Within GGA-PBEsol, PtPdSn (space group C2/m, monoclinic) is found to have a calculated band gap of 0.0 eV.
SrPbCu2O2Te2 (space group P3m1, trigonal) was studied in HSE, where its calculated band gap equals 0.0 eV.
CsKSb2O4 (space group C2, monoclinic) was studied in HSE, where its calculated band gap equals 3.4 eV.
Sr2ZnTe2F2 (space group P-4m2) was studied in HSE, where its calculated band gap equals 2.7 eV.
Within LDA, HfTi2PtS8 (space group C2/m, monoclinic) is found to have a calculated band gap of 0.0 eV.
ScAu4In (space group Cmmm) (on the lattice of YAu4In) was studied in r²SCAN, where its calculated band gap equals 0.0 eV.
Within HSEsol, CrAs2 (space group C2/m) (+4.5% uniaxial strain along [001], other dimensions held) is found to have a calculated band gap of 0.0 eV.
Within HSE, ScMo2B6 (space group P6/mmm) is found to have a calculated band gap of 0.0 eV.
MgCd4Hg3Se8 (space group P3m1) was studied in N12 (remark: doubtful: the gap is so narrow that the bands may be crossed or inverted), where its calculated band gap equals 0.0 eV.
Within HSE, KLa2F7 (space group Cmmm, orthorhombic) is found to have a calculated band gap of 8.0 eV.
2H-WSe2 (space group P63/mmc) (at 0.5 GPa) was studied in rev-vdW-DF2, where its calculated band gap equals 0.9 eV. Measurements on WSe2 (P63/mmc) find a band gap of 1.2 eV (n-type).
Within PBE0@PBE, MgHgS2 (space group P-4m2, tetragonal) (at 4 GPa) is found to have a calculated band gap of 3.0 eV.